DFT results

Formula; Space group; Case; Theory; Remark; Highest Γ-point phonon frequency [cm^-1]
orthorhombic Ba2Bi3; No. 71; -; MACE-MPA-0 (machine-learned potential); without LO-TO splitting; 94
monoclinic CdZn5S4Te2; No. 8; -; r²SCAN; without LO-TO splitting; 314
trigonal YScZr; No. 156; -; r²SCAN; without LO-TO splitting; 185
rhombohedral TlHF2; No. 166; uniaxial strain ε = +1% along [0001]; GGA-PBEsol; without LO-TO splitting; 1444